Q: What does DFT-PBE give for rhombohedral K3SI [R3]?
A: The bulk modulus B is 10 GPa.

Q: What does PET-MAD-S 1.6 (machine-learned potential) give for hexagonal AlHfN2F [P-6m2]?
A: The bulk modulus B is 192 GPa.

Q: What does DFT-PBEsol give for cubic Ni3Au [Pm-3m]?
A: The bulk modulus B is 209 GPa.

Q: What does DFT-PBEsol give for cubic Ca3GeO [Pm-3m] (on the lattice of Ca3PbO)?
A: The bulk modulus B is 44 GPa.